Computed values

formula; symmetry; theory; remark; result
SrLiAgO2; P-4m2, no. 115; SevenNet-0 (machine-learned potential); -; "second-order elastic constant C11 93.01 GPa; second-order elastic constant C12 33.15 GPa; second-order elastic constant C13 55.17 GPa; second-order elastic constant C33 166.0 GPa; second-order elastic constant C44 -8.19 GPa; maximum zone-centre phonon frequency ω_max of the modelled cell 656.1 cm-1"
Rb2CuAuCl6; I4/mmm, no. 139; PET-OMat-S (machine-learned potential); -; "second-order elastic constant C11 23.52 GPa; second-order elastic constant C12 10.95 GPa; second-order elastic constant C13 4.00 GPa; second-order elastic constant C33 26.02 GPa; second-order elastic constant C44 -2.65 GPa"
Cs2MgI4; I4/mmm, no. 139; PET-OMAD-S (machine-learned potential); -; "second-order elastic constant C11 25.27 GPa; second-order elastic constant C12 4.23 GPa; second-order elastic constant C13 6.89 GPa; second-order elastic constant C33 24.60 GPa; second-order elastic constant C44 -0.04 GPa"
Ta4NbTe4; I4/m; MACE-MPA-0 (machine-learned potential); -; "second-order elastic constant C11 112.7 GPa; second-order elastic constant C12 122.0 GPa; second-order elastic constant C13 48.19 GPa; second-order elastic constant C33 151.2 GPa; second-order elastic constant C44 53.08 GPa; maximum zone-centre phonon frequency ω_max of the modelled cell 181.0 cm-1"
Ta3Ni4; I4/mmm, no. 139; EAM (force field); doubtful: it relaxed to a cell whose proportions differ from the given one's by over 8%; "second-order elastic constant C11 122.4 GPa; second-order elastic constant C12 144.4 GPa; second-order elastic constant C13 117.2 GPa; second-order elastic constant C33 168.7 GPa; second-order elastic constant C44 64.61 GPa"
Hf7Ta; Im-3m; DFT (r2SCAN); doubtful: the cell is unstable against strain in DFT; "second-order elastic constant C11 86.88 GPa; second-order elastic constant C12 122.8 GPa; second-order elastic constant C44 54.77 GPa"
Ti6O2N; P42/mnm, no. 136; DFT (r2SCAN); doubtful: the cell is unstable against strain in DFT; "second-order elastic constant C11 -26.85 GPa; second-order elastic constant C12 524.0 GPa; second-order elastic constant C13 106.9 GPa; second-order elastic constant C33 406.6 GPa; second-order elastic constant C44 154.6 GPa"
SrScP; P4/nmm; PET-OMAD-S (machine-learned potential); -; "second-order elastic constant C11 77.05 GPa; second-order elastic constant C12 21.90 GPa; second-order elastic constant C13 18.97 GPa; second-order elastic constant C33 54.96 GPa; second-order elastic constant C44 -1.92 GPa"
T-yttrium orthoniobate; -; DFT (PBEsol); doubtful: the cell is unstable against strain in DFT; "second-order elastic constant C11 255.4 GPa; second-order elastic constant C12 130.8 GPa; second-order elastic constant C13 68.33 GPa; second-order elastic constant C33 212.4 GPa; second-order elastic constant C44 32.99 GPa"
NbW2AlN4; P3m1, no. 156; DFT (PBEsol); doubtful: the cell is unstable against strain in DFT; "second-order elastic constant C11 261.8 GPa; second-order elastic constant C12 251.9 GPa; second-order elastic constant C13 202.4 GPa; second-order elastic constant C33 576.1 GPa; second-order elastic constant C44 -14.15 GPa"
Sb4SiS8; F-43m; MACE-MPA-0 (machine-learned potential); -; "second-order elastic constant C11 21.05 GPa; second-order elastic constant C12 33.19 GPa; second-order elastic constant C44 1.61 GPa; maximum zone-centre phonon frequency ω_max of the modelled cell 324.4 cm-1"
Ti2TaIr; P4/mmm, no. 123; PET-OMAD-S (machine-learned potential); -; "second-order elastic constant C11 201.7 GPa; second-order elastic constant C12 204.4 GPa; second-order elastic constant C13 126.1 GPa; second-order elastic constant C33 253.8 GPa; second-order elastic constant C44 87.92 GPa"
K2Na2HgAs2; R-3m; PET-MAD-S 1.6 (machine-learned potential); -; "second-order elastic constant C11 30.80 GPa; second-order elastic constant C12 8.47 GPa; second-order elastic constant C13 10.41 GPa; second-order elastic constant C33 41.25 GPa; second-order elastic constant C44 0.18 GPa"
BaSrCuGe; R3m, no. 160; PET-OMAD-S (machine-learned potential); -; "second-order elastic constant C11 64.65 GPa; second-order elastic constant C12 4.93 GPa; second-order elastic constant C13 0.11 GPa; second-order elastic constant C33 0.05 GPa; second-order elastic constant C44 0.00 GPa"
LuSbO4; P4/nbm, no. 125; DFT (PBEsol); doubtful: the cell is unstable against strain in DFT; "second-order elastic constant C11 262.0 GPa; second-order elastic constant C12 82.91 GPa; second-order elastic constant C13 113.3 GPa; second-order elastic constant C33 350.6 GPa; second-order elastic constant C44 -124.2 GPa"
CoCu6Al; R-3m; EAM (force field); -; "second-order elastic constant C11 207.9 GPa; second-order elastic constant C12 101.5 GPa; second-order elastic constant C13 75.17 GPa; second-order elastic constant C33 229.7 GPa; second-order elastic constant C44 25.79 GPa"